Calculated properties

Formula  Symmetry  System  Theory  Remark  Result
dissociation of adsorbed SiH3I into SiH2I* and H* on Si-terminated TaSi2(10-12)  -  -  harmonic transition-state theory on RPBE//rev-vdW-DF2  it probably has a faster way to split; the saddle is mainly another motion than the bond's breaking; the reactant is unbound in this method, so this means little  200 °C forward rate constant, log10(k/s⁻¹) 12.5; 300 °C forward rate constant, log10(k/s⁻¹) 12.4; 400 °C forward rate constant, log10(k/s⁻¹) 12.3
SiCl2N(CH3)2 on Si-terminated NbSi2(10-12)  -  -  optB88-vdW//rev-vdW-DF2  the same calculation in rev-vdW-DF2 missed its lab check  formation energy relative to CH4(g), NH3(g), SiH4(g), HCl(g) and H2(g) -1.96 eV
Ru(0001) with one hcp-bound O atom per four top-layer Ru atoms (2×2 periodicity)  -  surface Ru atom (bonded to 9 Ru, and to Cl of the adsorbate; 1.2 Å below the adsorbate-free surface's top heavy atom; one of 2 alike) beside intact adsorbed ZrCl4, areal coverage of 0.99 per square nanometer  r²SCAN on r²SCAN+rVV10 geometries  -  ground-state Bader charge of Ru 0.11 e; Ru Bader charge (core-hole state, incl. hole charge) -0.18 e
an O vacancy with added NH near the interface of amorphous SiO2 on amorphous InGaZnO4 (model 2)  -  6.6 Å into the amorphous InGaZnO4 from interface 1  HSE06  one site in one model; a nearby site is lower; a lower state of another sort isn't counted; a lower structure may be missing; the passivant doesn't stay bonded at the defect; not checked against measurements  ΔE of passivation exchanging atoms with molecular N2 and H2 (negative means exothermic), EF = midgap of amorphous InGaZnO4 -0.34 eV; energy of the passivation reaction with NH3 that releases H2 (negative = exothermic), EF at midgap of amorphous InGaZnO4 0.78 eV
InGaZnO4 (amorphous)  -  Ga atom (bonded to 4 O; to 5 O without the defect; 2.14 Å from the defect) at an O vacancy holding one H (charge -1; as H on metal; the missing O was bonded to 1 In, 1 Ga and 1 Zn; nearest metals In at 1.8 Å, Zn at 1.9 Å, Ga at 2.1 Å, In at 2.7 Å and In at 3.5 Å)  r2SCAN  not checked against measurements; a learned potential made the glass; it may ionize in a larger cell; metals trap two of the electrons, and in HSE06 such forms are almost never as stable as charge +1; without the cell's charged background, about 0.2 eV higher per unit of positive charge; with the core hole its sign may differ  initial-state ΔBE(Ga 1s) vs. the Ga mean in the defect-free film 0.58 eV; initial-state chemical shift of the Ga 1s XPS binding energy from the same atom's defect-free value 0.48 eV
the gas-phase reaction SnH3(SiMe3) → SnH3 + SiMe3  -  -  PBE0-D3(BJ)  -  R(Sn-Si_LG) in the reactant, LG = leaving group 2.573 Å; summed Wiberg-Mayer bond order to the departing ligand 0.92; relaxed force constant of the cleaved bond, before cleavage 133 N/m; QTAIM charge of the leaving ligand in the reactant 0.09 e; non-ZPE-corrected dissociation energy to fragments in their unrelaxed geometries 289 kJ mol⁻¹
bare anatase TiO2(101)  -  surface O atom (bonded to Ti, and to Mo of the adsorbate; 1.1 Å above the adsorbate-free surface's top heavy atom) beside the adsorbed product of the step MoO2Cl* → MoO2* + Cl* (earlier: MoO2Cl2 dissociates at its bond to Cl), coverage 0.86 per nm²  HSE06 ΔSCF on r²SCAN+rVV10 geometries  its lab check passed, but had no case like this; the product may have lower forms  O 1s core ionization energy (relative to the vacuum level of the surface with no adsorbate, calibrated using one experimental peak) 535.92 eV; O 1s BE shift from the substrate signal 0.28 eV
bare α-Al2O3(0001)  -  C atom (in CH3; bonded to 3 H, and to Al of the surface; one of 2 alike) of reacted InMe3 (split into CH3In (on O) and 2 × CH3 (on Al)), coverage 0.73 per nm²  HSE06 ΔSCF on r²SCAN+rVV10 geometries  its lab check passed, but had no case like this; other products may be lower  C 1s core ionization energy (relative to the vacuum level of the surface with no adsorbate, calibrated using one experimental peak) 288.31 eV
the gas-phase dissociative electron attachment e⁻ + SiH2(OMe) → SiH(OMe)⁻ + H  -  -  r²SCAN-D4//ωB97X-D3(BJ)  not checked against measurements  thermodynamic threshold energy at 0 K 1.94 eV
Ir(111) with one fcc-bound O atom per four top-layer Ir atoms (2×2 periodicity)  -  F atom (bonded to Ir of the surface) of reacted hexafluorobutadiene (split into F (on Ir) and C4F5 (on Ir and O)), areal coverage of 0.98 per square nanometer  RPBE ΔSCF on r²SCAN+rVV10 geometries  not checked against measurements; other products may be lower  F 1s core-electron binding energy (CEBE) shift vs. isolated C4F6 (F attached to C, 1.31 Å from the adjacent heavy atom), with the work function of the surface without adsorbate added -6.93 eV
first transition state in the aqueous cleavage of the Ge-Te bond of GeH2(OH)-TeGeH3 (a cluster model of GeTe) by acid hydrolysis with H3O⁺  -  3 further explicit waters, etchant at 1 mol/L, direct path with no adduct; at this point: 3 H transfers  B3LYP-D4/C-PCM  -  internuclear distance of the scissile Ge–Te bond to the leaving group 2.643 Å; magnitude of the imaginary frequency ν‡ 304 cm⁻¹
antiperovskite La3InN  -  r²SCAN geometry  PBEsol + Boltzmann transport with a constant mean free path  the same calculation in r2SCAN missed its lab check; without dispersion, so weakly bound layers or chains may lie too far apart  Hall carrier density at 295 K from the absolute value of the average Hall coefficient 46.5 ×10²² cm⁻³; μ_Hall/ℓ (T = 295 K, MFP ℓ in nm) 0.0637 cm² V⁻¹ s⁻¹
monoclinic hafnium oxide  P21/c  C-on-O substitution, at the O site with 3 Hf neighbors (average distance 2.08 Å), spin moment 1 μB in the +1 charge state and 0 μB in the 0 charge state, with the 0 charge state in a metastable structure  DD-r²SCAN  it has rearranged away from the named sites; one charge is never the lowest (negative U)  donor level (1+/0) above Ev 3.96 eV; donor level (1+/0) below Ec 2.62 eV
reaction 3 Ir(CH2CHCH2)(CO)3(g) + 5 SiH4(g) → Ir3Si5(s) + 3 CH3CHCH2(g) + 9 CO(g) + 17/2 H2(g)  -  -  r²SCAN+rVV10//rev-vdW-DF2  this method missed its lab check, putting depositions too far uphill  reaction energy without zero-point or thermal corrections -1.70 eV; free energy change of the reaction at 200 °C, 1 bar of each gas -9.76 eV; free energy change of the reaction at 300 °C, 1 bar of each gas -11.32 eV; free energy change of the reaction at 400 °C, 1 bar of each gas -12.88 eV
gas-phase dissociative ionization e⁻ + Hf(CF3)(OMe)3 → Hf(CF3)(OMe)2 + OCH3⁺ (rearranged) + 2 e⁻  -  -  ωB97M-V//ωB97X-D3(BJ)  not checked against measurements  thermodynamic threshold energy at 0 K 12.61 eV
B- and P-doped silica glass with B:P:Si = 3:2:14 (simulated as Si28B6P4O75)  -  reaction P-O + H2O → P-OH + H-O of one molecule with one P-O bond, at a representative 1.57 Å P–O bond, attacked P coordinated by 4 O, leaving O by 1 P and 1 Si, P–O–Si angle 127°  rev-vdW-DF2 on r²SCAN+rVV10 geometries  not checked against measurements; the glass is a bond-switching model; other bonds change too  ΔE(free molecule + empty glass → pre-reaction complex) -0.39 eV
amorphous oxide with a metal composition of In:Ga:Zn = 5:1:6  -  O atom (neighbours Ga at 1.83 Å (which has 4 O), Zn at 1.96 Å (4 O), In at 2.04 Å (5 O)), undefected host, quenched structure no. 1, broadening width 1 eV, energies corrected to reproduce the experimental peak in ZnO  r²SCAN with a full core hole  not checked against measurements; a learned potential made the glass  O K-edge σ_abs at peak 1 of 2 0.68 Mb; X-ray absorption cross-section σ at the 2nd of 2 O K-edge peaks 1.33 Mb
yttrium vacancy on the yttrium-terminated (010) face of YSi in the CrB structure  -  unreconstructed, termination with the lowest surface energy  PBEsol + transition-state theory with r²SCAN vibrations  the same calculation in r2SCAN missed its lab check on pure metals' adatoms; this ideal face wouldn't be stable in equilibrium  log10 of the defect diffusion coefficient along [001] in cm²/s at 300 °C -26.1; log₁₀ δD (surface mass transport, cm³/s, 100 °C, along [001], stoichiometric) -57.3; log₁₀ δD (surface mass transport, cm³/s, 300 °C, along [001], stoichiometric) -40.5; log₁₀ δD (surface mass transport, cm³/s, 400 °C, along [001], stoichiometric) -35.9
alpha-quartz silica  -  C–Hf defect pair (C_Si–Hf_Si), charge 0, C1 symmetry, local vibrational mode: the highest of 5, in a phonon gap  RPBE at r²SCAN's lattice  its lab check passed, but had no case like this; the structure may be metastable in r2SCAN  ν_harm 998 cm⁻¹
Si(CH3)(OH)2–NHSiH3 + H3O⁺(aq) (Si–N acid hydrolysis, SiCN cluster model)  -  3 added explicit waters, c(etchant) = 1 mol/L, along the associative path  ωB97M-V/C-PCM//B3LYP-D4  this method missed its lab check; the change with temperature is unreliable; ωB97M-V's Si-N barriers are far below those from measured etch rates  log10 of the Eyring rate constant per bond (s⁻¹) at 80 °C and 1 M etchant 5.3; log10 of the Eyring rate constant per bond (s⁻¹) at 160 °C and 1 M etchant 4.6
P42/nmc-phase Hf0.5Zr0.5O2 whose cation sites are 6.25% Dy and whose O sites are 1.56% vacant, the vacancies compensating the dopant  -  stress-free, Hf15Zr15Dy2O63 SQS supercell, one configuration  HSE06  not checked against measurements  mean high-frequency relative permittivity 4.55
the reaction C2H4* + O* → CH2CH* + OH* on Rh(211)  -  -  optB88-vdW//rev-vdW-DF2  not checked against measurements  surface reaction energy ΔE, each adsorbate in its own cell -0.12 eV
zinc-blende InP  F-43m  Hf on In's site, charge +1, no free-carrier scattering, 1e20 defects/cm³  r²SCAN + T-matrix and Boltzmann transport  this method missed its lab check on dopants that give free carriers; the defect's scattering is probably a little low  defect contribution to the mean phonon scattering rate at 0.5 THz 0.054 ns⁻¹; defect contribution to the mean phonon scattering rate at 1 THz 1.4 ns⁻¹; defect contribution to the mean phonon scattering rate at 1.5 THz 13 ns⁻¹; defect contribution to the mean phonon scattering rate at 2 THz 24 ns⁻¹; defect contribution to the mean phonon scattering rate at 3 THz 11 ns⁻¹
water attack on cluster-modeled Y2O3 (YCl2(H2O)-OY(OH)2(H2O)) with Y-O bond rupture in aqueous solution  -  hydrolyzed in pure water, 3 more waters included explicitly  LC-ωPBE-D3(BJ)/SMD//B3LYP-D4  this method missed its lab check; the change with temperature is unreliable; the metal has fewer neighbors than in many solids, so may react far more easily than its film; the metal may hold too few waters; ωB97M-V's barriers on metals are below measured ones; forms with a further bridge, which can be much lower, were left out  log10 of the reaction rate per bond in 1/s from the Eyring equation for pure water at 80 °C 7.7; log10 of the reaction rate per bond in 1/s from the Eyring equation for pure water at 160 °C 8.9
Cl/Ge(001)-(2×1), Cl-covered everywhere but the reaction site  -  reaction Cl* + H* → HCl(g) (recombinative desorption) at the two atoms of one dimer (Ge-Cl and Ge-H), slab model with a 2.56 nm² lateral cell  HSE06-D3(BJ)//r²SCAN+rVV10 with a ωB97M-V cluster correction  r2SCAN+rVV10 missed its lab check on barriers  activation energy barrier (Ea) 1.83 eV; barrier for the back reaction of the adsorbed products 0.37 eV; overall kinetic barrier for reaction and desorption (largest cumulative climb between any state and a later one) 1.99 eV
clean Ge-terminated Si(001)-(2×1)  -  reaction SiH3CH3(g) → SiH2CH3* + H* (dissociative adsorption) at the two atoms of one dimer (bare Ge and bare Ge), slab model with a 2.36 nm² lateral cell  RPBE//r²SCAN+rVV10  r2SCAN+rVV10 missed its lab check on barriers  transition-state energy relative to the adsorbed state 0.61 eV; ΔETS with reactants at infinite separation as reference 0.76 eV; reverse barrier height Eb,rev 1.62 eV; overall reaction barrier, maximum energy rise from any state to a subsequent state 0.76 eV
dissociative attachment process e + AsOBr → O⁻ + AsBr in the gas phase  -  -  B2GP-PLYP-D3(BJ)//ωB97X-D3(BJ)  not checked against measurements  thermodynamic threshold energy at 0 K 3.76 eV
hexagonal silicon carbide (SiC)  P63mc  vanadium substituting for silicon at a double Shockley-type stacking fault on (0001), (6,2) in Zhdanov notation,, 4H polytype, Zhdanov stacking sequence running towards the silicon face, in the +1 charge state  PBEsol on rescaled r²SCAN geometries (VASP)  not checked against measurements; uncertain by about 0.01 eV from the potential step across the fault  energy change on moving the guest from a bulk cubic site on its lower-energy side of the polar fault to the site nearest the fault plane (negative if bound) 0.058 eV; energy change on moving the guest from a bulk cubic site on its lower-energy side of the polar fault to the lowest-energy site near the fault (negative if bound) 0.017 eV
H-covered Si(001)-2×1  -  reaction SiHCl(g) + H* → SiH2Cl* (insertion in a surface bond) at a surface Si atom, 2.36 nm² cell  transition-state theory on rev-vdW-DF2//r²SCAN+rVV10  not checked against measurements  common logarithm of the barrier-crossing frequency per free site, in s⁻¹, from the gas at 1 Torr and 800 °C 4.3; common logarithm of the barrier-crossing frequency per free site, in s⁻¹, from the gas at 1 Torr and 1000 °C 4.0; log10 k (s⁻¹) for barrier crossing from the adsorbed state, 400 °C 11.3; log10 k (s⁻¹) for barrier crossing from the adsorbed state, 600 °C 11.7; log10 k (s⁻¹) for barrier crossing from the adsorbed state, 800 °C 11.9; log10 k (s⁻¹) for barrier crossing from the adsorbed state, 1000 °C 12.0
TiSi2  Fddd  randomly placed P atoms on Si sites, 2.9 per 100 lattice sites, or 4% of the Si sites, atoms at rest, averaged over directions  r²SCAN + Kubo-Greenwood on PBEsol geometries  not checked against measurements; the extrapolation to zero broadening is over 20% unsure; may be somewhat high, as the method gives the perfect crystal a resistivity too  electrical resistivity in the T → 0 limit 5.1 micro-ohm cm; residual electrical resistivity normalized by defect concentration 1.8 μΩ cm per % of sites
Si-Ge oxidation reaction of Si(GeH3)2F-GeH3 (a molecular model of SiGe) with aqueous peroxyacetic acid  -  reactants plus 3 explicit H2O, etchant conc. 1 M, multistep oxidative route  PBE0-D3(BJ)/SMD//B3LYP-D4  this method missed its lab check  free energy of the pre-reaction complex with respect to the isolated reactants at 25 °C 24.9 kJ mol⁻¹; free energy of the adduct intermediate relative to the isolated reactants at 25 °C 48.7 kJ mol⁻¹; Gibbs energy of the second transition state relative to the separated reactants (Ge-O forms, Si-Ge breaks, O-O breaks and 2 H transfers, 25 °C) 69.4 kJ/mol; relative Gibbs energy of the post-reaction complex (25 °C, separated reactants as zero) -411.9 kJ mol⁻¹
the reaction Ta(CH3O)2* → Ta(CH3O)* + CH3O* on N-terminated ε-TaN(10-11)  -  -  rev-vdW-DF2  this method puts whole depositions too far uphill  surface reaction energy ΔE, each adsorbate in its own cell -0.04 eV